Computed values

[DFT (r2SCAN)] amorphous In-Ga-Zn oxide (In:Ga:Zn = 1:4:1), metal with a share of the trapped electrons at an O vacancy holding one H (charge -1; with two electrons trapped on metals) (remark: such values missed their lab check; a learned potential made the glass; some sites may ionize in a larger cell; some sites include a lasting rearrangement of the glass; most sites are probably less stable than at charge +1): mean absolute ⁶⁷Zn quadrupolar coupling constant C_Q over 4 sites where that atom is Zn = 21.4 MHz, ⁶⁷Zn NMR quadrupolar coupling magnitude abs(C_Q), lowest of 4 Zn sites = 12.1 MHz, largest absolute ⁶⁷Zn quadrupole coupling constant C_Q among 4 sites occupied by Zn = 36.2 MHz, 1σ spread in the magnitude of C_Q(⁶⁷Zn) across 4 Zn sites = 11.6 MHz, arithmetic mean of the unsigned ⁷¹Ga quadrupole couplings C_Q (eQV_zz/h) at 31 such gallium sites = 24.5 MHz, lower end of the range of unsigned ⁷¹Ga quadrupole couplings C_Q at 31 such gallium sites = 8.0 MHz